Simulation summary

Rh4VTi3 (space group I4/mmm)
functional: PET-OMat-S (machine-learned potential)
elastic tensor component C44: 63.12 GPa
isotropic Poisson ratio (VRH): 0.362
isotropic aggregate VP: 5.533 km s⁻¹
S-wave velocity of the polycrystalline material: 2.572 km s⁻¹
ΘD (elastic): 352.1 K

Zn2AgZr (space group Fm-3m)
functional: DFT (PBEsol)
elastic tensor component C44: 62.35 GPa
isotropic Poisson ratio (VRH): 0.331
isotropic aggregate VP: 4.627 km s⁻¹
S-wave velocity of the polycrystalline material: 2.327 km s⁻¹
ΘD (elastic): 306.9 K

SnBa4Br10 (space group I4/m)
functional: PET-MAD-S 1.6 (machine-learned potential)
elastic tensor component C44: 6.38 GPa
isotropic Poisson ratio (VRH): 0.345
isotropic aggregate VP: 3.079 km s⁻¹
S-wave velocity of the polycrystalline material: 1.499 km s⁻¹
ΘD (elastic): 150.7 K

Ga4AlInN6 (space group R3)
functional: PET-OMat-S+D3(BJ) (machine-learned potential)
elastic tensor component C44: 86.83 GPa
isotropic Poisson ratio (VRH): 0.253
Vickers hardness HV from an empirical formula: 15.07 GPa
isotropic aggregate VP: 7.189 km s⁻¹
S-wave velocity of the polycrystalline material: 4.132 km s⁻¹
ΘD (elastic): 597.7 K

AuZrMg (space group P4/nmm)
functional: PET-OMat-S (machine-learned potential)
elastic tensor component C44: 50.78 GPa
isotropic Poisson ratio (VRH): 0.300
isotropic aggregate VP: 3.535 km s⁻¹
S-wave velocity of the polycrystalline material: 1.889 km s⁻¹
ΘD (elastic): 229.2 K

GaFeZr2C (space group P4/mmm)
functional: PET-OMat-S (machine-learned potential)
remark: not the ground state
elastic tensor component C44: 56.80 GPa
isotropic Poisson ratio (VRH): 0.336
isotropic aggregate VP: 5.508 km s⁻¹
S-wave velocity of the polycrystalline material: 2.738 km s⁻¹
ΘD (elastic): 365.4 K

ZnCoCa2O2S2 (space group P3m1)
functional: CHGNet 0.3.0 (machine-learned potential)
elastic tensor component C44: 16.73 GPa
isotropic Poisson ratio (VRH): 0.364
isotropic aggregate VP: 4.680 km s⁻¹
S-wave velocity of the polycrystalline material: 2.165 km s⁻¹
ΘD (elastic): 280.8 K

NbMnPd6 (space group P4/mmm)
functional: MACE-MPA-0 (machine-learned potential)
elastic tensor component C44: 108.2 GPa
isotropic Poisson ratio (VRH): 0.292
isotropic aggregate VP: 5.284 km s⁻¹
S-wave velocity of the polycrystalline material: 2.863 km s⁻¹
ΘD (elastic): 381.2 K